[r2SCAN+rVV10] C13H11N3O3 in Pc: mh* at 24° from [101] = 6.8 m₀, b-axis hole mass mh,b = 8.3 m₀, mh* at 19° from [101̄] = 25 m₀